{"compound": "Si", "space_group": "Fd3̄m, cubic", "system": "Ca_i at the core of the undissociated 60° dislocation, Burgers vector 1/2⟨110⟩, line along ⟨110⟩, glide plane (111), core structure: glide set, with a 5/7 ring and its core atoms paired along the line, one defect per 15.4 Å of line", "method": "DFT-r2SCAN", "shortest interatomic distance from Ca in the bulk crystal (charge state +2) [Å]": 2.58, "Lowdin charge of Ca, bulk defect in charge state +2 [e]": 1.78}